DFT results

Crystal; System; Functional; Remark; Desorption energy of the two gaseous products together [eV]
α-cristobalite SiO2(101) with 2.4 OSiMe3 and 2.4 OH per nm²; etch step (*O)Si(CH3)3 + HF(g) + MeOH(g) → (*O)SiF(CH3)2 + CH3OH(g) + CH4(g) (HF replacing CH3, with MeOH as the proton's relay), 1.63 nm² cell; HSE06-D3(BJ)//r²SCAN+rVV10; "not checked against measurements; a better way to the gas may need less"; 0.91